1. Sc7Zr11HgB34Bi (P3m1, No. 156): r2SCAN meta-GGA volume 11.0 Å³/atom
2. CuHg2PCl2 (I41/amd, No. 141): HSE06 hybrid DFT volume 29.3 Å³/atom